ScCoNiGa (F-43m), neutral Sc-on-Co antisite, 32-atom cell, from the pure elements by r²SCAN+rVV10 -> E_f 0.93 eV
B8 AlAs, vanadium at the Al position, on 1 of 36 sublattice sites by DFT (PBEsol) (remark: doubtful) -> N(E) within ~0.4 eV of E_F 0.281 states/eV per atom
BaIrIn2 (Cmcm), (001) surface, 16.1 Å film by BEEF-vdW -> workfunction 3.73 eV
ScPd, (110) film, about 9 Å thick, with Y for the outermost Sc by DFT (PBEsol) -> workfunction 2.45 eV
La3Pt2NiSn3, film, in (10-10) orientation,, ≈13-Å-thick layer with the outermost La substituted by Lu, indices in the ordered crystal's lattice basis by HISS -> workfunction 3.71 eV
Cu2Al (I41/amd), (001) surface, 5.6 Å film by r²SCAN+D3(BJ)-ATM -> workfunction 4.43 eV
MoCo3Ni4 (I4/mmm) by DFT-LDA (remark: doubtful: it includes the strain energy of another functional's geometry) -> E_f 0.02 eV/atom
TiMo3S2Te6 (P3m1), As at the Te position (AsTe) (site 1 of 6), on 1 of 24 sublattice sites by HSE06 hybrid DFT -> N(E) within ~0.4 eV of E_F 0.171 states/eV per atom
(10-11)-oriented Cu3Al2 surface (R-3m), 7.0-Å-thick slab by r2SCAN meta-GGA -> surface formation energy 1.40 J m-2
(001)-oriented ScCuSSe surface (C2/m), 11.7-Å-thick slab by DFT-LDA -> valence band maximum below the vacuum level 5.05 eV
MnAu3, (100) film, about 8 Å thick by r2SCAN meta-GGA -> workfunction 4.78 eV
(010)-oriented Tl4InI5 surface (Immm), 3.4-Å-thick slab by HSE06 hybrid DFT -> electron affinity χ 2.35 eV